[r2SCAN with HSE06 band edges] Aurivillius-phase SrBi2Ta2O9 (space group Cmc21), Ir on Sr's site (remark: a further charge may be stable): highest stable charge = 3 e, lowest stable charge = -1 e
[r2SCAN] diffusion of the pair of substitutional Ru and a vacancy on Ti sites along the (011) twin boundary in C54 TiSi2, axes ordered a < b < c (remark: not checked against measurements; a path might leave an antisite behind): migration barrier (along [100]) = 4.38 eV, migration barrier in the easiest direction minus the bulk's = -0.10 eV, migration barrier in the easiest direction minus the bulk's, plus the segregation energy = -0.48 eV
[r2SCAN] In-Ga-O in the amorphous phase (In:Ga at. ratio 3:1), O atom (bonded to 3 In; 3.64 Å from the defect) at interstitial H (charge +1; as a hydroxyl; nearest metals In at 2.5 Å, In at 2.7 Å, In at 2.9 Å, In at 3.2 Å and In at 3.3 Å) (remark: not checked against measurements; a learned potential made the glass; without the cell's charged background, about 0.2 eV higher per unit of positive charge; with the core hole its sign may differ): initial-state O 1s binding-energy shift (relative to its element's mean in the defect-free film) = -0.27 eV, initial-state O 1s binding-energy shift (relative to the same atom without the defect) = 0.02 eV
[r2SCAN ΔSCF on HSE06 geometries] Hf0.5Zr0.5O2/SiO2 bilayer on (001) silicon, Zr atom (bonded to 6 O at 1.96 to 2.17 Å; 2.6 Å from the defect's centre; 0.2 Å into the amorphous SiO2 from the SiO2/Hf0.5Zr0.5O2 interface nearest the channel's lower face) at an O vacancy (charge 0; 0.8 Å into the amorphous SiO2 from the SiO2/Hf0.5Zr0.5O2 interface nearest the channel's lower face) in a stack (remark: atoms' shifts narrowly missed their lab check; one small model of the interface; atoms move off their sites; a final state kept from drawing electrons into an empty level; includes this model's interface dipole): core-level Zr 3d binding-energy shift (relative to the mean line inside the amorphous Hf0.5Zr0.5O2 without the defect) = 0.06 eV
[ωB97M-V//ωB97X-D3(BJ)] gas-phase formation of SnClI and SiH2ClI from SnCl2 and SiH2I2 via ligand exchange: Eckart tunneling factor at the highest transition state (100 °C) = 1, Eckart tunneling factor at the highest transition state (200 °C) = 1, Eckart tunneling factor at the highest transition state (300 °C) = 1, Eckart tunneling factor at the highest transition state (400 °C) = 1
[LC-ωPBE-D3(BJ)/SMD//B3LYP-D4] aqueous cleavage of the Si-O bond of Si(CH2CH2CF3)(CH3)2-OSiH3 (a cluster model of a silylated oxide or low-k film) by F⁻, plus 3 explicit H2O, etchant conc. 1 M, proceeding associatively (remark: this method missed its lab check): Gibbs energy of the reactant complex relative to the separated reactants (25 °C) = 40.9 kJ/mol, Gibbs energy of the first transition state relative to the separated reactants (Si-F forms, 25 °C) = 97.1 kJ/mol, Gibbs energy of the intermediate relative to the separated reactants (adduct, 25 °C) = 89.3 kJ/mol, Gibbs energy of the second transition state relative to the separated reactants (Si-O breaks, 25 °C) = 94.1 kJ/mol, Gibbs energy of the product complex relative to the separated reactants (25 °C) = 66.7 kJ/mol
[LAK on r2SCAN geometries] Ga-Zn-O in the amorphous phase (Ga:Zn at. ratio 1:2), Zn atom (bonded to 4 O; 3.21 Å from the defect) at an O vacancy holding one H (charge -1; as H on metal; the missing O was bonded to 4 Zn; nearest metals Zn at 1.8 Å, Zn at 1.8 Å, Zn at 2.0 Å, Zn at 2.2 Å and Ga at 3.1 Å) (remark: such values missed their lab check; a learned potential made the glass; it may ionize in a larger cell; metals trap two of the electrons, and in HSE06 such forms are almost never as stable as charge +1): quadrupole coupling C_Q of ⁶⁷Zn = 30.7 MHz
[r2SCAN] Si2Zr (space group Cmcm), C49 structure, axes c < a < b, in shear on (010) along [001], other stresses relaxed (remark: not checked against measurements): engineering shear strain at the peak stress = 17.5 %
[rev-vdW-DF2] ferromagnetic Ni(111) with subsurface interstitial B, 2.1 B atoms/nm², lowest-energy site 2.15–4.3 Å below the surface: vibrational frequency of B in the fixed host (lowest of three modes) = 640 cm⁻¹, vibrational frequency of B in the fixed host (middle of three modes) = 642 cm⁻¹, vibrational frequency of B in the fixed host (highest of three modes) = 676 cm⁻¹
[r2SCAN ΔSCF] a-InGaZnO4 (cooling rate 3 K/ps), In atom (with a share of the trapped electrons; neighbours O at 2.05, 2.20 and 2.29 Å; H at 1.79 Å; nearest metal In at 2.85 Å; 1.79 Å from the defect) at an O vacancy with one H 2.9 Å away (charge -1; as H on metal; the missing O was bonded to 3 In; the metals nearest to the vacant site are In at 1.9 Å, In at 1.9 Å, In at 2.0 Å, Zn at 2.9 Å and Ga at 3.5 Å) (remark: not checked against measurements; a learned potential made the glass; metals trap two of the electrons, and in HSE06 such forms are almost never as stable as charge +1; includes a lasting rearrangement of the glass; without the cell's charged background, about 0.2 eV higher per unit of positive charge): core-level In 3d binding-energy shift (relative to its element's mean in the defect-free film) = -0.26 eV
[PBEsol ΔSCF on r2SCAN+rVV10 geometries] 4H-SiC slab with a bare (11-20) face, N atom (bonded to 2 C and Hf, and to Si of the surface; one of 3 alike) of intact adsorbed Hf(NMe2)4, areal coverage of 0.93 per square nanometer (remark: its lab check passed, but had no case like this; partly dissociated, with a bond stretched by over 18%): core-level N 1s binding energy (from the vacuum level of the adsorbate-free surface, calibrated to one measured line) = 405.13 eV
[PBEsol] low-cristobalite SiO2(101) (single-silanol coverage: 4.9 nm⁻²), band of the Si-O stretch of OH bonded to Si (mixed with the bend of OH bonded to Si; motion of the slab's own bonds; the higher in wavenumber of 2 such; 2 modes per cell) at the reacting site after the step O-H* + SiMe3(OMe) → O-SiMe2(OMe)* + CH4, slab model with a cell area of 1.6 nm² (remark: such values missed their lab check in r2SCAN+rVV10; the product may have lower forms): harmonic wavenumber (intensity-weighted mean) = 969 cm-1
[PBEsol ΔSCF on r2SCAN+rVV10 geometries] bare β-Ga2O3(010), surface Ga atom (bonded to 3 O, and to O of the adsorbate; 0.1 Å below the adsorbate-free surface's top heavy atom) beside intact adsorbed EtOH, coverage 0.73 per nm² (remark: its lab check passed, but had no case like this; the surface is metastable, as it has a lower form; its calibration, in a metal, may not carry over): core-level Ga 2p3/2 binding energy (from the vacuum level of the adsorbate-free surface, calibrated to one measured line) = 1122.79 eV
[rev-vdW-DF2] bare GaN(10-10), ordered monolayer of the amine C10H6F17N (R-NH2 → RNH2*, R = 1H,1H,2H,2H-perfluorodecyl), 3.04 molecules per nm², 1 per cell (remark: this kind of calculation missed its lab check; protons moved, so the layer isn't quite the equation's product): monolayer thickness (from the uncoated surface's top atom to the molecules', not counting H) = 12.3 Å
[HSE06] zincblende GaP (space group F-43m), Si(Ga)–Si(Ga) complex, charge +1, spin 1/2, about C2v symmetry, nucleus: P with 2 Si at 2.30 to 2.31 Å and 2 Ga at 2.42 Å, 2.3 Å from the atom with the most spin (remark: the isotropic part lacks core polarization): isotropic ³¹P hyperfine coupling a = 749 MHz, axial ³¹P hyperfine coupling b (A∥ = a + 2b) = -21.8 MHz
[HSE06] wurtzite AlN (space group P63mc), Pt on Al's site, charge +1, spin 1, about C3v symmetry, nucleus: Al with 4 N at 1.87 to 1.89 Å, 3.18 Å from the atom with the most spin, mean of 6 alike (remark: the isotropic part lacks core polarization): isotropic ²⁷Al hyperfine coupling a = 2.70 MHz, axial ²⁷Al hyperfine coupling b (A∥ = a + 2b) = 0.86 MHz
[HSE06] alpha-Al2O3 (space group R-3c), Ga on Al's site next to Zn on Al's site, charge +1, spin 1, about C1 symmetry, nucleus: O with 2 Al at 1.85 to 1.94 Å, 1 Zn at 1.92 Å and 1 Ga at 2.08 Å, 2.86 Å from the atom with the most spin (remark: HSE06, which gave the structure, may spread the hole too far): principal ¹⁷O hyperfine value (smallest in size) = 4.57 MHz, principal ¹⁷O hyperfine value (middle in size) = 6.30 MHz, principal ¹⁷O hyperfine value (largest in size) = -44.2 MHz, core-polarization part of the isotropic ¹⁷O hyperfine coupling = 14.4 MHz
[HSE06] c-Si, Al(Si)–In(Si) complex, total spin moment of 0 μB in the 0 charge state and 1 μB in the -1 charge state (remark: such values missed their lab check): relaxation energy (charge 0, from the geometry of charge -1) = 0.19 eV, Huang Rhys factor (charge 0, from the geometry of charge -1) = 10, effective phonon energy (charge 0, along the 0/-1 configuration coordinate) = 20 meV, relaxation energy (charge -1, from the geometry of charge 0) = 0.25 eV, Huang Rhys factor (charge -1, from the geometry of charge 0) = 9.8, effective phonon energy (charge -1, along the 0/-1 configuration coordinate) = 26 meV
[RPBE on r2SCAN+rVV10 geometries] ferroelectric o-phase (Pca21) ZrO2 (001) layer between two grounded Ti-terminated TiN (111) contacts, 8 cation planes thick, rock-salt TiN strained to fit the film, abrupt single-domain model, polarization counted from cubic fluorite, with 1 O added for each outermost cation at its top interface, polarized away from the top interface (remark: not checked against measurements): out-of-plane electric field in the film (negative if it opposes the polarization) = -3.7 MV/cm
[PBEsol] a 4-atom Nb cluster on bare monoclinic HfO2(-111), lowest form found, unreacted with the surface (remark: the same calculation in r2SCAN+rVV10 missed its lab check): energy per atom relative to the bulk metal = 2.14 eV, energy to split into adsorbed clusters of 2 and 2 atoms = 3.33 eV
[r2SCAN+rVV10//rev-vdW-DF2] reaction CoCp2* + H* → Co(Cp)* + CpH* on Co(0001) (remark: this method puts whole depositions too far uphill): reaction energy (each species adsorbed separately) = -1.10 eV
[detailed balance with unit sticking on r2SCAN+rVV10//rev-vdW-DF2] AlClI2 adsorbed on η2-CuAl(001) terminated by Al and Cu (axes b < c < a) (remark: the same calculation in rev-vdW-DF2 missed its lab check on binding energies): log10 of the desorption rate constant in s⁻¹ (200 °C) = -8.9, log10 of the desorption rate constant in s⁻¹ (300 °C) = -4.4, log10 of the desorption rate constant in s⁻¹ (400 °C) = -1.3
[HISS] an As vacancy with added Cl near the interface of Al2O3 on As-terminated In0.5Ga0.5As(001), 1.1 Å into the In0.5Ga0.5As from interface 1, the upper As-terminated (001) face of In0.5Ga0.5As against Al2O3 (remark: one site in one model; a metastable level in HSE06; the glass itself may hold the carrier; includes a wider rearrangement of the stack; its depth differs with its charge; the same calculation in HSE06 missed its lab check): transition level above valence band of In0.5Ga0.5As (+1/0) = 0.77 eV
[HSE06] an O vacancy near the interface of Al2O3 on Ge(001), 6.0 Å into the amorphous Al2O3 from interface 2, the lower (001) face of Ge against Al2O3, at a site bonded to 3 Al (remark: one site in one model; this method missed its lab check): isotropic Al-27 hyperfine coupling of the atom with the most spin (charge state +1) = 737.2 MHz
[r2SCAN ΔSCF on r2SCAN+rVV10 geometries] pristine monoclinic ZrO2(-111), surface O atom (bonded to 2 Zr, and to P of the adsorbate; 0.2 Å above the adsorbate-free surface's top heavy atom) beside reacted PCl3 (split into Cl2P (on O and Zr) and Cl (on Zr)), areal coverage of 0.75 per square nanometer (remark: its lab check passed, but had no case like this; other products may be lower): core-level O 1s binding energy (from the vacuum level of the adsorbate-free surface, calibrated to one measured line) = 537.27 eV, core-level O 1s binding-energy shift (relative to the substrate's own line) = 2.12 eV, initial-state part of the O 1s shift (relative to the substrate's own line) = 1.39 eV, final-state (screening) part of the O 1s shift (relative to the substrate's own line) = 0.73 eV
[r2SCAN] NV2 (space group P-31m), interstitial oxygen diffusion, highest saddle point for diffusion in the (001) plane, O coordinated by 4 V: Bader charge of O = -1.23 e, Bader volume of O = 9.1 Å³
[PW6B95-D3(BJ)//ωB97X-D3(BJ)] reactant complex of the gas-phase ligand exchange SnCl2 + SiH3N(CH3)2 → Sn(N(CH3)2)Cl + SiH3Cl, singlet spin state (remark: not checked against measurements): enthalpy at 298 K relative to the separated reactants = -80.0 kJ/mol
[HSE06] cubic diamond (C), Mg(C)–Sn(C) complex, charge -1, spin 1/2, about C1 symmetry, nucleus: C with 4 C at 1.51 to 1.55 Å, 2.26 Å from the atom with the most spin: isotropic ¹³C hyperfine coupling a = 30.8 MHz, axial ¹³C hyperfine coupling b (A∥ = a + 2b) = 1.93 MHz, net spin on the atom (in its Voronoi cell) = 0.021 electrons, net s spin on the atom (in its PAW sphere) = 0.004 electrons, net p spin on the atom (in its PAW sphere) = 0.008 electrons
[RPBE] O diffusion along the Σ7 (21-30)[0001] symmetric tilt grain boundary in hcp Ru (remark: the same calculation in r2SCAN missed its lab check): activation energy including any defect formation (along [0001]) = 0.67 eV, activation energy including any defect formation (along [4-510]) = 2.13 eV, activation energy in the easiest direction minus the bulk's = -0.31 eV, activation energy in the easiest direction minus the bulk's, plus the segregation energy = -2.22 eV
[r2SCAN+rVV10 on rescaled PBEsol geometries] MoSi2, step edge parallel to [001] between (110) terraces, C11b structure, unreconstructed, one layer high (remark: this method missed its lab check): step formation energy per length (extrapolated to an isolated step from terraces 4.5 to 11.3 Å wide) = 154.1 meV/Å
[r2SCAN+rVV10] parallel-plate capacitor of wurtzite-type Al0.67Sc0.33N(0001) with both Pt(111) plates grounded, 8 cation monolayers, zigzag cation ordering, fcc Pt electrodes strained to the film's in-plane lattice, abrupt single-domain, electrode metal of the first plane at the top interface swapped for Ru, P pointing from the top interface toward the bottom one (remark: not checked against measurements; an electrode reconstructed): out-of-plane zero-field polarization of the structure in the film's middle (counted from the layered hexagonal structure) = 109.9 μC/cm², electric displacement field in the film's middle = 111.7 μC/cm², out-of-plane strain in the film's middle (relative to the bulk at the same in-plane lattice) = 0.5 %
[ωB97X-D3(BJ)] RhHCl2···GeH3Cl product complex formed by gas-phase ligand exchange between RhCl3 and GeH4, singlet spin state: Rh-Ge distance (additional bond between the two reactants) = 2.42 Å, Rh-Ge Mayer bond order (additional bond between the two reactants) = 0.56, Rh-H distance (additional bond between the two reactants) = 1.70 Å, Rh-H Mayer bond order (additional bond between the two reactants) = 0.41, total Hirshfeld charge on the first reactant's atoms = -0.31 e